Simulation summary

According to DFT-r2SCAN, ordered Ti0.2Hf0.8 [R-3m] has a density of states N(E) averaged over approximately EF ± 0.2 eV of 0.863 states/eV per atom, a spin polarization near the Fermi level of -5.32 % and a largest atomic spin magnetic moment of 1.713 μB.
According to DFT-r2SCAN, ordered Mg0.5Hg0.5S [C2/m] has a lowest optical-branch frequency at the BZ center (negative for an imaginary mode) of 41.05 cm⁻¹.